First-principles data

We ran r2SCAN+D4 on SbB3O6 (#5) and found that its E_form is -2.31 eV atom⁻¹.
We ran r2SCAN+U on Li2MnVF6 (#146) and found that its theoretical bandgap energy is 2.91 eV.